DFT results

1. tetragonal PdCd$_{3}$ (space group I4/mmm, No. 139): r2SCAN meta-GGA ΔE$_{f}$ -0.25 eV/atom
2. Ga<sub>3</sub>Pd<sub>2</sub>Ce (space group P6/mmm): r2SCAN meta-GGA ΔE$_{f}$ -0.78 eV/atom